Computed values

Compound; Case; Functional; Shortest bond length of Sm at its most favourable position at the domain wall [Å]; Bader atomic charge of Sm in the minimum-energy configuration at the domain wall [e]; Shortest bond distance around Sm in the more stable domain [Å]; net atomic charge of Sm from Bader analysis, preferred domain [e]
Sm in place of Hf at the 180° domain wall on (010) in polar orthorhombic (Pca21) Hf0.5Zr0.5O2; with the tetragonal pattern reversed and the polar layers in register, which is locally Pbca, cations ordered in planes that alternate along c, charge -1, defect at (0, 0, 0) of the non-polar parent's cell, one defect per 53 Å² of wall; r2SCAN+rVV10; 2.20; 2.20; 2.20; 2.20